reaction Ni(Me-amd)2* → Ni(Me-amd)* + Me-amd* on Si-terminated NiSi2(111), Me-amd: N,N'-dimethylacetamidinate
functional: harmonic transition-state theory on r²SCAN+rVV10//rev-vdW-DF2
remark: the same calculation in rev-vdW-DF2 missed its lab check on barriers
log10 of the forward rate coefficient in s⁻¹ at 200 °C: 7.5
log10 of the forward rate coefficient in s⁻¹ at 300 °C: 8.5
log10 of the forward rate coefficient in s⁻¹ at 400 °C: 9.2
300 °C reverse rate constant per site at unit coverages, log10(k/s⁻¹): -0.6
log10 of the reactive sticking probability at 300 °C: 0.0